r²SCAN predicts that Hf4NiP (space group P4/mcc) (r2SCAN structure) has a product ρλ of resistivity and mean free path (constant mean free path, along a) of 22.0 ×10⁻¹⁶ Ω m², a product ρλ of resistivity and mean free path (constant mean free path, along c) of 13.0 ×10⁻¹⁶ Ω m² and a product ρλ of resistivity and mean free path (constant mean free path, from the conductivity's mean over directions) of 17.8 ×10⁻¹⁶ Ω m².
HSE06 ΔSCF on r2SCAN+rVV10 geometries predicts that a surface Ga atom (bonded to 4 N; 2.5 Å below the surface's top heavy atom; one of 6 alike) of GaN(10-10), with one F on each top Ga and one H on each top N (remark: its lab check passed, but had no case like this; its calibration, in a metal, may not carry over) has a core-level Ga 2p3/2 binding energy (from the vacuum level, calibrated to one measured line) of 1124.09 eV.
one-shot HSE06 on r2SCAN+rVV10 orbitals and geometries predicts that a substrate-free ZrO2 film 6 cation layers thick, cut parallel to the (001) plane of the monoclinic P21/c crystal (at +3% biaxial strain, bare) (remark: this method missed its lab check; the k-mesh can miss a band edge) has an ionisation energy (from the bulk band edge, mean of both faces) of 8.12 eV.
r2SCAN+rVV10 gives a surface Co atom (bonded to 7 Si, and to Cl of the adsorbate; 0.5 Å below the adsorbate-free surface's top heavy atom) beside reacted SiH3Cl (split into SiH3 (on Co and Si) and Cl (on Co and Si)) on pristine CoSi2(111) terminated by a complete Si–Co–Si triple layer (coverage 0.91 per nm²) (remark: other products may be lower) a shortest bond length Co-Si of 2.28 Å, a longest bond length Co-Si of 2.38 Å and a bond length Co-Cl (to the adsorbate) of 2.38 Å.